According to DFT (r2SCAN), GeSi8C3 [P3m1, trigonal] has a computed band gap of 0.0 eV.
According to hybrid DFT (HSE06), Fe3Sn [P6_3/mmc, hexagonal] (uniaxial [1-100] strain of +0.5%) has a computed band gap of 0.0 eV.
According to WC, VAg3 [Pm-3m, cubic] has a magnetic moment of 0.9 μB per atom.
At the mBJ level, Hf2ZrSiO8 [Cmm2, orthorhombic] (constrained to the Hf2TiSiO8 lattice) shows a computed band gap of 4.2 eV.
According to DFT (r2SCAN), HfFeAl5 [P4/mmm, tetragonal] (ε_biax = -1.2% in the (110) plane) has a volume of 16 Å³ per atom.
At the rev-vdW-DF2 level, Bi4As2Se3 [P-3m1, trigonal] (uniaxial [1-100] strain of +1.5%) shows an energy relative to the unstrained cell of 1.402 meV/atom and a uniaxial stress, positive in tension of 1.082 GPa.
According to HSEsol, ordered Hf0.5Zr0.5O2 [Pm, monoclinic] has an electron effective mass of 1.09 electron masses.
At the DFT (r2SCAN) level, Hf2Se [P6_3/mmc, hexagonal] shows a density of states within about 0.2 eV of the Fermi level of 0.363 states/eV per atom, a shear modulus (Hill average) of 74.19 GPa, a Young's modulus (Hill average) of 185.6 GPa, an elastic constant C11 of 187.5 GPa, an elastic constant C12 of 78.79 GPa and an elastic constant C13 of 82.19 GPa.
According to PBEsol+DMFT, Co3Ni [Pm-3m, cubic] (P = 8 GPa) has a largest lasting moment of a d shell in the paramagnet of 0.770 μB, a largest instantaneous moment of a d shell of 1.599 μB and a mass enhancement of the quasiparticles of 2.225.
According to DFT (PBEsol), Ba2PtO2F2 [I4/mmm] has a volume of 17 Å³ per atom.
At the PBEsol+DMFT level, CuCN2 [R-3m, rhombohedral] (uniaxial [0001] strain of -3%) shows a largest lasting moment of a d shell in the paramagnet of 0.039 μB, a largest instantaneous moment of a d shell of 0.522 μB and a mass enhancement of the quasiparticles of 1.034.
At the hybrid DFT (HSE06) level, Fe3Co4Ge2 [P-3m1, trigonal] shows a computed band gap of 0.0 eV.
At the DFT (PBEsol) level, MnFe3 [P6_3/mmc, hexagonal] (remark: doubtful) shows a lattice constant a of 4.883 Å, a lattice constant c of 3.880 Å, a density of 9.223 g/cm³ and a mean distance to the nearest neighbour of 2.395 Å.
When LiTaO3 (R3c) is measured, the band gap is 4.7 eV. At the evGW0@r2SCAN level, paraelectric LiTaO3 shows a computed band gap of 5.0 eV.
According to optB88-vdW, NiPtCuAl3 [Pmm2, orthorhombic] (remark: doubtful: it includes the strain energy of another functional's geometry) has a formation energy of -0.3 eV per atom.
At the HSEsol level, ordered Cd0.75Hg0.25Se [Pmm2, orthorhombic] shows an electron effective mass of 0.07 electron masses.